Task: estimate the r2SCAN+rVV10 with HSE06 band edges result for an Au(110) (Fm-3m)/PbBi2S4(001) (Pnma) Schottky contact (remark: this method failed a lab check: a barrier's change between two metals on one substrate).
Answer: hole Schottky barrier 0.983 eV

Task: estimate the r2SCAN+rVV10 result for a film of BN(0001) (P63/mmc) on RbLaSe2(10-14) (R-3m), fit 2.
Answer: work of separation (WoS) 0.306 J/m^2, minimum interfacial distance 3.43 Å and dipole-induced potential shift at the interface -0.259 eV

Task: estimate the r²SCAN result for cubic La3Sb5O12 (space group I-43m, cubic).
Answer: computed minimum vertical gap between the valence and conduction bands 3.65 eV

Q: What does HSE06 + SOC give for the Al0.6875In0.3125N–GaN heterointerface, coherently strained to (10−10)-oriented Al0.125Ga0.875N?
A: The conduction band offset Ec(GaN) − Ec(In0.3125Al0.6875N) is 0.205 eV and the computed band gap of GaN is 3.27 eV.